First-principles data

CsRb₂Au₃Bi₂ (R3̄m, No. 166) / PET-OMAD-S+D3(BJ) (machine-learned potential) / volume: 30.5 Å^3/atom
FeRhCoSi (F-43m), -1% uniaxial strain along [001] / HSE12s / volume: 12.4 Å^3/atom
W2SnS3Se3 (Cm) / PET-OMAD-S+D3(BJ) (machine-learned potential) / volume: 19.3 Å^3/atom
ScIrRh₆ (Fm3̄m, No. 225) / PET-MAD-S 1.6 (machine-learned potential) / volume: 14.2 Å^3/atom
NaSr2InI2Br4 (P1) / LDA / volume: 35.6 Å^3/atom
HfPd₂Te₆ (R3̄, No. 148) / BEEF-vdW / volume: 29.2 Å^3/atom
ordered Sc₀.₅Al₀.₅N (P4̄m2, No. 115), at 3 GPa / LDA / volume: 11.8 Å^3/atom
ZrNiGe (P4/nmm, No. 129) / PET-OMat-S (machine-learned potential) / volume: 16.0 Å^3/atom